DFT results

| Crystal | Space group | System | Functional | Remark | Result |
|---|---|---|---|---|---|
| C1 Zr4 | Pm3̄m, no. 221 | - | LDA | - | density of states within about 0.4 eV of the Fermi level 1.076 states/eV per atom |
| Hf2 N3 Y1 | P3̄m1, no. 164 | - | AM05 | - | density of states within about 0.4 eV of the Fermi level 0.248 states/eV per atom |
| Ir3 Rh3 Sn2 | R3̄m, no. 166 | 2 + 2 superlattice | OFR2 | - | density of states within about 0.4 eV of the Fermi level 1.036 states/eV per atom |
| Co3 Pt1 | I4/mmm, no. 139 | - | r2SCAN | - | density of states within about 0.4 eV of the Fermi level 0.855 states/eV per atom; spin polarisation near the Fermi level -71.56 %; largest spin moment on one atom 2.080 μB; orbital moment of the most magnetic element 0.078 μB |
| Cd1 In1 Pt10 | Cmmm, no. 65 | 2 + 2 superlattice | PBEsol | doubtful: the average over energy may be far from the value at the Fermi level itself, and can even change the other way | density of states within about 0.4 eV of the Fermi level 0.853 states/eV per atom |
| Am2 Br1 Cl1 O2 | P2₁/m, no. 11 | 2 + 2 superlattice | r2SCAN | doubtful | density of states within about 0.4 eV of the Fermi level 0.777 states/eV per atom; spin polarisation near the Fermi level 100 % |
| B2 MoW | Pm3̄m, no. 221 | 1 + 1 superlattice | HSE06 | - | density of states within about 0.4 eV of the Fermi level 0.392 states/eV per atom; shear modulus (Hill average) 157.9 GPa; Young's modulus (Hill average) 405.2 GPa; Poisson's ratio (Hill average) 0.282; longitudinal speed of sound in a polycrystal 5.918 km/s; transverse speed of sound in a polycrystal 3.258 km/s |
| TiTaBi | P4/nmm | - | HSE06 | doubtful: the average over energy may be far from the value at the Fermi level itself, and can even change the other way | density of states within about 0.4 eV of the Fermi level 0.440 states/eV per atom |
| Ag2 Al1 La1 Pb1 | P4/mmm, no. 123 | 2 + 2 superlattice | r2SCAN | - | density of states within about 0.4 eV of the Fermi level 0.435 states/eV per atom |
| MoWCo8Pt2 | Pmn21 | 2 + 2 superlattice | r2SCAN+rVV10 | doubtful | density of states within about 0.4 eV of the Fermi level 0.927 states/eV per atom; spin polarisation near the Fermi level -47.68 %; largest spin moment on one atom 1.881 μB |
| Cr4AsP | P4/nmm | 2 + 2 superlattice | PBEsol+SOC | not the ground state | density of states within about 0.4 eV of the Fermi level 1.222 states/eV per atom; largest spin moment on one atom 2.001 μB; largest orbital moment on one atom, in size 0.008 μB |
| Al1 Ga1 Ni1 Pt1 Zr8 | P422, no. 89 | 1 + 1 superlattice | PBEsol | - | density of states within about 0.4 eV of the Fermi level 1.240 states/eV per atom |
| In8 S2 Se1 Te1 | Pmm2, no. 25 | 1 + 1 superlattice | r2SCAN+SOC | doubtful | density of states within about 0.4 eV of the Fermi level 0.242 states/eV per atom |
| Co2 Cu1 | I4/mmm, no. 139 | - | r2SCAN | - | density of states within about 0.4 eV of the Fermi level 0.721 states/eV per atom; spin polarisation near the Fermi level -63.18 %; largest spin moment on one atom 1.829 μB |
| Co1 In1 Sn1 | P4/mbm, no. 127 | 1 + 1 superlattice | TASK | - | density of states within about 0.4 eV of the Fermi level 0.661 states/eV per atom |
| Ag1 Ca1 Mg1 Sr1 | P1̄, no. 2 | 2 + 2 superlattice | vdW-DF-cx | - | density of states within about 0.4 eV of the Fermi level 0.766 states/eV per atom |
| B2 IrAl | - | - | HSE06 | - | density of states within about 0.4 eV of the Fermi level 0.191 states/eV per atom |
| Ce1 Cu2 La1 Si2 | P6̄m2, no. 187 | 2 + 2 superlattice | TASK | - | density of states within about 0.4 eV of the Fermi level 0.817 states/eV per atom; spin polarisation near the Fermi level 62.48 %; largest spin moment on one atom 0.737 μB |
| Hf1 Se4 V1 | P3̄m1, no. 164 | - | rVV10+SOC | - | density of states within about 0.4 eV of the Fermi level 0.503 states/eV per atom; largest spin moment on one atom 1.281 μB; largest orbital moment on one atom, in size 0.021 μB |
| RuBC | P21/m | 2 + 2 superlattice | TM | - | density of states within about 0.4 eV of the Fermi level 0.418 states/eV per atom |
| Al3 Cu1 Sc2 | P3m1, no. 156 | - | LDA | - | density of states within about 0.4 eV of the Fermi level 0.603 states/eV per atom |
| Co1 Ni1 Pd1 Pt3 Si6 | Pm, no. 6 | - | HSE06 | - | density of states within about 0.4 eV of the Fermi level 0.113 states/eV per atom |
| Al4 Co3 Mn1 | P4/mmm, no. 123 | - | LDA | - | density of states within about 0.4 eV of the Fermi level 0.536 states/eV per atom; spin polarisation near the Fermi level -22.31 %; largest spin moment on one atom 1.722 μB; magnetocrystalline anisotropy (positive for an easy axis) 0.045 meV/atom; magnetocrystalline anisotropy per volume (positive for an easy axis) 0.643 MJ/m³; orbital moment of the most magnetic element 0.055 μB |
| Mn2CoNiSi2 | Pmc21 | 1 + 1 superlattice | HSE06 | - | density of states within about 0.4 eV of the Fermi level 0.281 states/eV per atom; spin polarisation near the Fermi level -12.03 %; largest spin moment on one atom 3.596 μB |